{"compound": "YPd2Zn2", "space_group": "I4/mmm", "method": "r2SCAN", "electrons per atom (filled shells, Y 4d)": 2.0, "band centre from the Fermi level (filled shells, Y 4d) [eV]": -2.52, "electrons per atom (filled shells, Pd 4d)": 9.5, "band centre from the Fermi level (filled shells, Pd 4d) [eV]": -3.39, "electrons per atom (filled shells, Zn 3d)": 10, "band centre from the Fermi level (filled shells, Zn 3d) [eV]": -7.43}